First-principles data

When the (001) surface of Na3InZrSiO4(PO4)2 [Cc] is calculated with r²SCAN (remark: perhaps lowered by a distortion), the surface energy is 0.94 J/m2.

When rhombohedral FeCo (01-15) [No. 166] is calculated with r²SCAN, the surface energy is 2.48 J/m2.

When hexagonal YbPtIn (11-21) [No. 189] is calculated with r²SCAN, the surface energy is 1.01 J/m2.

We ran r²SCAN on orthorhombic gadolinium scandate (100) [No. 62] and found that its surface energy is 1.37 J/m2.

We ran r2SCAN+rVV10 on chalcopyrite zinc germanium phosphide (100) [No. 122] and found that its surface energy is 1.13 J/m2.

We ran r²SCAN on orthorhombic ScCoSn (101) [No. 62] and found that its surface energy is 1.16 J/m2.

We ran r²SCAN on hexagonal NbCu2 (0001) [No. 191] and found that its surface energy is 2.42 J/m2.

When the (001) surface of HfMoN2 [P4/mmm] is calculated with r²SCAN (remark: perhaps lowered by a distortion), the surface energy is 1.53 J/m2.

We ran r²SCAN on the (311) surface of Au2Bi [Fd-3m] (remark: perhaps lowered by a distortion) and found that its surface energy is 0.72 J/m2.

We ran r²SCAN on the (21-30) surface of Hf6CoGa2 [P-62m] and found that its surface energy is 1.97 J/m2.

We ran r2SCAN+rVV10 on HP-bismuth oxide (11-21) and found that its surface energy is 0.69 J/m2.

We ran r²SCAN on hexagonal TmMn6InSn5 (10-11) [No. 187] and found that its surface energy is 0.95 J/m2.

We ran r²SCAN on tetragonal spinel lithium manganese oxide (110) and found that its surface energy is 0.59 J/m2.

When monoclinic V8MoTc2 (102) [No. 12] is calculated with r²SCAN, the surface energy is 3.22 J/m2.

When cubic Mg3InN (100) [No. 221] is calculated with r²SCAN, the surface energy is 0.76 J/m2.

When orthorhombic La3CoSi2 (100) [No. 62] is calculated with r²SCAN, the surface energy is 0.90 J/m2.